r2SCAN+rVV10 shifted to the HSE06 gap run on K₂CeSc₂Se₆ [No. 12] finished: n(589 nm, E ⊥ ab) = 2.35, refractive index n along [010] at λ = 589 nm = 2.90, index of refraction along a at a wavelength of 589 nm = 2.92
DFT-r2SCAN run on Ti₅SnSi₂ [No. 140] finished: ⟨V_Bader⟩(Ti) = 12.4 Å3, ⟨V_Bader⟩(Sn) = 28.8 Å3, ⟨V_Bader⟩(Si) = 21.1 Å3
DFT-r2SCAN run on Pd₈Ga₂P [No. 12] finished: mean interband ε″ (800–2500 nm) = 40
r2SCAN+rVV10 run on K3ScU2S6 [C2/m] finished: V/N = 25.5 Å^3/atom
DFT-r2SCAN run on Ni₅Pt [No. 123] finished: occupation n_3d per Ni atom = 8.8, occupied Ni 3d band center relative to the Fermi level = -2.27 eV, occupation n_5d per Pt atom = 9.0, occupied Pt 5d band center relative to the Fermi level = -3.97 eV
DFT-r2SCAN run on AgPdRhF₆ [No. 102] finished: occupation n_2p per F atom = 5.6, occupied F 2p band center relative to the valence band maximum = -4.97 eV
DFT-r2SCAN run on Rb₂CrF₈ [No. 12] finished: ΔEf = -2.48 eV/atom
DFT-r2SCAN run on V4SiC2S [P-6m2] finished: average QTAIM charge of V = 1.35 e, average QTAIM charge of Si = -0.77 e, average QTAIM charge of C = -1.74 e, average QTAIM charge of S = -1.15 e
r2SCAN+rVV10 run on Cs11Tl6Cl29 [C2/m] finished: average QTAIM charge of Cs = 0.88 e, average QTAIM charge of Tl = 1.37 e, average QTAIM charge of Cl = -0.62 e
r2SCAN+rVV10 run on NaAuScTe₃ [No. 63] finished: ΔEf = -0.87 eV/atom
DFT-HSE06 run on Li₂ZnSnO₄ [No. 7] finished: calculated band gap = 3.69 eV
r2SCAN+U run on Ac₃Cu₂CoO₉ [No. 164] finished: magnitude of CQ(Co) = 108 MHz, maximum cobalt nuclear quadrupole resonance (NQR) frequency = 22.5 MHz
DFT-r2SCAN run on NbCoPt₂ [No. 123] finished: CIELAB lightness L* = 82, redness (a*) = 0.00, color parameter b* = -1, chroma (C*ab) = 1
r2SCAN+U run on Na₂LiNi₃O₆ [No. 2] finished: magnitude of CQ(Li) = 0.116 MHz, maximum lithium nuclear quadrupole resonance (NQR) frequency = 0.064 MHz
DFT-r2SCAN run on Mn2Pd4InSn [R-3m] finished: magnitude of the Mn spin magnetic moment with spin-orbit coupling = 4.20 μB, total spin mag. moment incl. SO coupling = 8.80 μB per formula unit
r2SCAN+rVV10 shifted to the HSE06 gap run on Rb₂SnI₂Cl₂ [No. 139] finished: static index of refraction (electronic only) = 2.07, clamped-ion dielectric permittivity ε(∞) = 4.29, real refractive index (589 nm) = 2.32, Δn (long-wavelength limit) = 0.013, Δn at 589 nm = 0.157, optical absorption edge at 1 μm⁻¹ (direct transitions only) = 1.90 eV
DFT-r2SCAN run on CaCoPt2Si2 [Cmmm] finished: ħω_p (intraband, unscreened) = 5.88 eV, unscreened plasma energy (minimum over polarisation directions) = 3.63 eV, lowest plasmon frequency = 18.73 eV, Q_LSP (−ε′/ε″) at 633 nm = 0.29, solar absorptance αs (opaque) = 41 %, fraction of daylight transmitted by a 10-nm-thick film = 36 %
r2SCAN+rVV10 shifted to the HSE06 gap run on Ba₂YInS₅ [No. 36] finished: static index of refraction (electronic only) = 2.31, clamped-ion dielectric permittivity ε(∞) = 5.34, real refractive index (589 nm) = 2.43, Δn (long-wavelength limit) = 0.038, Δn at 589 nm = 0.048, optical absorption edge at 1 μm⁻¹ (direct transitions only) = 2.83 eV
DFT-r2SCAN run on Ca2Ir3PtSn4 [P-4m2] finished: interband part of Im ε(ω) at a photon energy of 3 eV = 8.3, interband part of Im ε(ω) at a photon energy of 5 eV = 6.4
DFT-r2SCAN run on SmScSi [I4/mmm] finished: real part of the relative permittivity at 633 nm = 2.7, optical dielectric constant (imaginary part, 633 nm) = 20
r2SCAN+rVV10 run on K₂VS₃ [No. 2] finished: CBM effective mass = 3.40 m_0
DFT-r2SCAN run on Zr₂Pd₂CuAuIn₂ [No. 115] finished: wavelength of the reflectance dip = 540 nm, reflectivity at the dip wavelength = 37 %
DFT-r2SCAN run on Ba₂NiIrGa₆ [No. 166] finished: interband part of Im ε(ω) at a photon energy of 3 eV = 15, interband part of Im ε(ω) at a photon energy of 5 eV = 6.2
DFT-r2SCAN run on CsTl₂MgF₅ [No. 71] finished: Vzz(Mg) = -0.37 ×10²¹ V/m², magnesium electric field gradient (EFG) asymmetry parameter = 0.73, magnitude of CQ(Mg) = 1.79 MHz, maximum magnesium nuclear quadrupole resonance (NQR) frequency = 0.494 MHz